Computed values

formula  symmetry  system  theory  result
gamma-Ge3N4  Fd-3m  +1.5% uniaxial strain along [111]  DFT (PBEsol)  mean atomic volume 10.1 Å³/atom
CaWO4  I41/a  +1.5% biaxial strain in the (001) plane, other dimensions held  mBJ  theoretical minimum vertical band gap 5.221 eV